We ran PBEsol on a Ge$_2$BiSbTe$_5$(010) slab [Cm, monoclinic] (slab thickness = 9.1 Å) and found that its work function φ is 4.66 eV.

When the (111) surface of Zr3Al [Pm-3m] (5.1 Å film) is calculated with PBE, the average DOS within approximately ±0.2 eV of the Fermi level is 2.008 states/eV per atom.

We ran PBE+D3(BJ) on a neutral S-on-Se antisite (site 1 of 5) in Zr2Sn2S3Se5 [P1] (24-atom cell, from the pure elements) and found that its defect formation enthalpy ΔH$_f$ is -0.29 eV.

We ran PW91 on antimony at the germanium position (SbGe) (site 1 of 4) in SnGe$_4$Si$_7$ [P1, triclinic] (1 of 8 replaced) (remark: doubtful: it includes the strain energy of another functional's geometry) and found that its substitution energy is 0.90 eV.

We ran WC on hafnium at the zirconium position (HfZr) in zirconium nitride [P6$_3$/mmc, hexagonal] (25% Hf doping) and found that its average DOS within approximately ±0.4 eV of the Fermi level is 0.287 states/eV per atom.

When In3AlP2As2 [Pm] is calculated with PBE, the calculated density is 4.589 g cm⁻³, the average distance from each atom to its closest neighbor is 2.507 Å, the unit cell dimension a is 6.909 Å, the b is 4.204 Å, the lattice constant c is 7.265 Å and the conventional-cell β is 90.10 °.

We ran LDA on a neutral tin vacancy (VSn) in HfSnO$_4$ [Cmmm, orthorhombic] (24 atoms per supercell, pure elements as reference) (remark: doubtful: it includes the strain energy of another functional's geometry) and found that its defect formation enthalpy ΔH$_f$ is 12.34 eV.

When the (110) surface of InAlN2 [I-42d] (6.7 Å film) is calculated with PBE, the surface formation energy is 1.69 J/m2.

We ran rev-vdW-DF2 on a neutral tellurium vacancy (VTe) (next to 3 Sb) in ScGe$_2$SbTe$_5$ [P3m1, trigonal] (36 atoms per supercell, pure elements as reference) (remark: doubtful) and found that its defect formation enthalpy ΔH$_f$ is 1.70 eV.

When ordered Al$_{0.5}$Ga$_{0.5}$Sb [P-4m2, tetragonal] is calculated with PET-OMat-S (machine-learned potential), the Debye temperature (elastic) is 266.8 K.

We ran PBE on an AlTa(10-10) slab [R-3m, rhombohedral] (slab thickness = 4.2 Å) and found that its average DOS within approximately ±0.2 eV of the Fermi level is 0.767 states/eV per atom.

When a two-dimensional (2D) nanosheet of ordered GaSe$_{0.5}$S$_{0.5}$ [P-3m1, trigonal] (2 ML) is calculated with PBE+D3(BJ), the average distance from each atom to its closest neighbor is 2.409 Å, the distance between the outermost atomic planes is 12.52 Å and the average interlayer distance d is 7.714 Å.

When the (11-20) surface of Cd3SeTe2 [P3m1] (4.6 Å film) is calculated with PBE, the average distance from each atom to its closest neighbor is 2.702 Å, the extent of the slab's atomic coordinates along the surface normal is 2.974 Å and the shortest interatomic distance d$_{min}$ is 2.609 Å.

When ordered Zn$_{0.8}$Cd$_{0.2}$S$_{0.2}$Se$_{0.4}$Te$_{0.4}$ [Cm, monoclinic] is calculated with PET-OMat-S (machine-learned potential), the E$_f$ is -0.60 eV per atom.

When AlBN2 [R3m] is calculated with rSCAN (remark: doubtful: it includes the strain energy of another functional's geometry), the E$_f$ is -1.09 eV per atom.

When AuCaAs [P6$_3$/mmc, hexagonal] is calculated with r2SCANh, the theoretical widest DOS gap near the Fermi level E$_F$ is 0.239 eV and the theoretical energy gap between occupied and unoccupied states is 0.239 eV.